First-principles data

| Formula | Space group | Theory | Result |
|---|---|---|---|
| Li2MnSnS4 | Pna21 | r²SCAN | hole mass along the b-axis 1.1 m₀; hole effective mass along the c axis 3.1 m₀ |
| AlPTe4 | P-42c | r²SCAN+rVV10 | mn* parallel to the (001) plane 0.57 m₀; electron effective mass along c 0.41 m₀ |
| YCoNiGa2 | I-4m2 | r²SCAN | calculated E_gap 0.00 eV |
| NiPd3Cu2 | Cmmm | r²SCAN | nearest-neighbour Ni–Pd distance 2.56 Å; nearest-neighbour Pd–Cu distance 2.57 Å |